Computed values

the ZnRu2W (110) surface (P4/mmm) (4.3 Å film) was studied in r2SCAN+D3(BJ)-ATM, where its work function equals 4.84 eV.

Within hybrid DFT (HSE06), a (101)-oriented film of Al4Cr (about 12 Å thick ({215} on the underlying tetragonal axes), with In for the outermost Al) (remark: doubtful) is found to have a work function of 4.19 eV.